InGaZnO4 with an amorphous structure, reaction Zn-O + HF → Zn-F + H-O of one molecule with one Zn-O bond, at a representative 2.08 Å Zn–O bond, attacked Zn coordinated by 5 O, leaving O by 3 Zn and 1 In at 86°, 110° and 116° to the bond by r2SCAN+rVV10 (remark: a learned potential made the glass; other bonds change too; the molecule falls apart with no barrier) => zero-point energy correction to the reaction energy (relative to the free gas and the empty glass) 0.10 eV